Relaxed structures from a DFT study of the reaction Si2Cl6* → 2 SiCl3* on Si-terminated CoSi2(111) precovered with 3.6 CO per nm²

They can include metastable forms and reference structures, such as a clean host or a free molecule. Learned potentials proposed many of the starting structures, and made any amorphous part.

A slab (C4Co36O4Si72), relaxed in rev-vdW-DF2 with the first 54 atoms held:
116
Lattice="11.3475 0 0 -5.6737 9.8272 0 0 0 30" pbc="T T F"
Si 0 2.184 6
Si 3.783 2.184 6
Si 7.565 2.184 6
Si -1.891 5.46 6
Si 1.891 5.46 6
Si 5.674 5.46 6
Si -3.782 8.735 6
Si 0 8.735 6
Si 3.783 8.735 6
Co 1.891 1.092 6.772
Co 5.674 1.092 6.772
Co 9.456 1.092 6.772
Co 0 4.368 6.772
Co 3.783 4.368 6.772
Co 7.565 4.368 6.772
Co -1.891 7.643 6.772
Co 1.891 7.643 6.772
Co 5.674 7.643 6.772
Si 0 0 7.544
Si 3.783 0 7.544
Si 7.565 0 7.544
Si -1.891 3.276 7.544
Si 1.891 3.276 7.544
Si 5.674 3.276 7.544
Si -3.783 6.552 7.544
Si 0 6.552 7.544
Si 3.783 6.552 7.544
Si 1.891 1.092 9.088
Si 5.674 1.092 9.088
Si 9.456 1.092 9.088
Si 0 4.368 9.088
Si 3.783 4.368 9.088
Si 7.565 4.368 9.088
Si -1.891 7.643 9.088
Si 1.891 7.643 9.088
Si 5.674 7.643 9.088
Co 0 0 9.861
Co 3.783 0 9.861
Co 7.565 0 9.861
Co -1.891 3.276 9.861
Co 1.891 3.276 9.861
Co 5.674 3.276 9.861
Co -3.783 6.552 9.861
Co 0 6.552 9.861
Co 3.783 6.552 9.861
Si 0 2.184 10.633
Si 3.783 2.184 10.633
Si 7.565 2.184 10.633
Si -1.891 5.46 10.633
Si 1.891 5.46 10.633
Si 5.674 5.46 10.633
Si -3.782 8.735 10.633
Si 0 8.735 10.633
Si 3.783 8.735 10.633
Si -0.008 0.028 12.162
Si 1.897 3.269 12.161
Si 5.647 3.291 12.177
Si 9.444 3.263 12.177
Si 3.758 6.548 12.167
Si -3.776 6.566 12.177
Si -0.012 6.575 12.167
Si -1.923 9.825 12.162
Si 1.896 9.825 12.167
Co 7.535 2.178 12.949
Co -1.882 5.454 12.948
Co 1.862 5.455 12.947
Co 5.663 5.487 12.948
Co 3.792 8.732 12.946
Co -0.012 8.763 12.946
Co 0.01 2.201 12.998
Co 3.771 2.165 12.996
Co -3.814 8.754 12.997
Si 5.661 1.096 13.722
Si 9.442 1.097 13.691
Si -0.01 4.377 13.721
Si 3.769 4.378 13.691
Si 7.553 4.375 13.685
Si -1.901 7.648 13.69
Si 1.879 7.651 13.682
Si 5.657 7.651 13.723
Si 1.878 1.1 13.751
Si 7.497 2.171 15.23
Si -1.867 5.445 15.229
Si 1.826 5.477 15.219
Si 5.653 5.524 15.23
Si 3.779 8.707 15.218
Si 0.004 8.784 15.218
Si -0.009 2.232 15.28
Si 3.786 2.167 15.279
Si -3.841 8.74 15.279
Co 9.428 1.103 16.003
Co 3.763 4.385 16.002
Co 7.544 4.38 15.997
Co -1.91 7.651 16.002
Co 1.869 7.657 16.008
Co 1.868 1.105 16.378
Co 5.649 1.108 16.358
Co -0.024 4.376 16.359
Co 5.655 7.654 16.355
Si 11.227 0.055 16.634
Si 9.335 3.238 16.643
Si 1.958 3.352 16.638
Si 5.661 3.399 16.642
Si -3.711 6.5 16.645
Si -1.902 9.731 16.637
Si 3.672 6.516 16.652
Si -0.018 6.664 16.652
Si 1.954 9.786 16.653
C 1.866 1.103 18.127
C 5.677 1.156 18.102
C -0.08 4.378 18.104
C 5.684 7.612 18.1
O 1.864 1.102 19.288
O 5.685 1.179 19.264
O -0.104 4.375 19.265
O 5.699 7.597 19.262
